Formula & Symmetry & Case & Theory & off-diagonal share of the phonon thermal conductivity at 300 K in an HSE06 BTE calculation with the mass of one atomic species changed [%] & 4ph share of the total scattering rate of heat-carrying phonons at 300 K (HSE06 phonon BTE, mass substitution on one element) [%] & κ$_{L}$-weighted median phonon MFP at 300 K (HSE06 BTE, one element's atomic mass modified) [nm] & a-axis phonon thermal conductivity κ$_{ph}$ at T = 300 K from HSE06 Boltzmann transport with one element's mass artificially changed [W/m·K] & κ$_{L}$ along b at 300 K (BTE, HSE06, one element's mass modified) [W/m·K] & κ$_{lat}$,c (300 K, BTE, HSE06, mass substitution on one element) [W/m·K] \\
\hline
delafossite LaCuO$_{2}$ & R$\bar{3}$m, no. 166 & temperature: 300, mass of: Cu, mass: 16.0 & Boltzmann equation in the hybrid HSE06, with Cu's mass set to 16 & 1.06 & 11.6 & 186.5 & 14.18 & 14.18 & 23.02 \\